Simulation summary

compound & system & theory & lowest of the three C normal-mode frequencies in a rigid host [1/cm] & C vib. freq. (fixed host, 2nd highest of 3 modes) [1/cm] & largest of the three carbon vibration frequencies in the rigid-lattice approximation [1/cm] \\
\hline
atomic C on the Si-terminated MnP-type RhSi(011) surface & axes b < a < c, 1.3 C atoms/nm², most stable site & rev-vdW-DF2 & 292 & 480 & 774 \\